Computed values

WVO4 [Cmmm, No. 65], at a pressure of 8 GPa; RPBE; density of states within about 0.2 eV of the Fermi level: 0.598 states/eV per atom
TiCoNiSi6 [P3m1, No. 156]; SevenNet-0 (machine-learned potential); lowest optical phonon at the zone centre (negative if imaginary): 87.15 cm⁻¹
CuIn2 [Amm2, No. 38], at a pressure of 1 GPa; PBEsol; volume: 21.1 Å³ per atom
WMoS4, freestanding sheet; r2SCAN; mean electron effective mass: 0.37 electron masses